Calculations on Cd₂Zn₃HgS₅Te (space group P1) with HSE06 hybrid DFT yield a mean distance from Hg to its 4 nearest neighbours of 2.631 Å.

With r2SCAN meta-GGA, we obtain for MgCd2HgSeTe3 (space group P1) a mean distance from Hg to its 4 nearest neighbours of 2.809 Å.

Calculations on Zn₂CdHgAs₈ (space group C222) with r2SCAN meta-GGA yield a mean distance from Hg to its 4 nearest neighbours of 2.753 Å.

With r2SCAN meta-GGA, we obtain for MgHgS₂ (space group Cm) a mean distance from Hg to its 4 nearest neighbours of 2.569 Å.

With HSE06 hybrid DFT, we obtain for Mg₄CdHgSe₆ (space group P1) a mean distance from Hg to its 4 nearest neighbours of 2.678 Å.